When Ca2Sn4BiSb3 (space group Pm) (at 4 GPa) is calculated with r2SCAN (remark: doubtful), the electronic density of states near the Fermi level (within about 0.2 eV) is 0.337 states/eV per atom. We ran PBEsol on C4 Cr3 Nb1 (space group Pm-3m) and found that its electronic density of states near the Fermi level (within about 0.2 eV) is 0.964 states/eV per atom, its DOS spin polarization near E_F is 46.37 %, its Voigt–Reuss–Hill shear modulus is 139.4 GPa, its modulus of elasticity (Hill average) is 350.4 GPa, its c11 is 512.3 GPa and its c12 is 104.2 GPa. We ran AM05 on Y3PdZn2 (space group P4/mmm) and found that its electronic density of states near the Fermi level (within about 0.2 eV) is 0.709 states/eV per atom. When Fe5 Ga2 Pb1 (space group I4/mmm) is calculated with PBEsol, the electronic density of states near the Fermi level (within about 0.2 eV) is 0.896 states/eV per atom, the DOS spin polarization near E_F is -43.82 % and the largest on-site spin moment is 2.643 μB.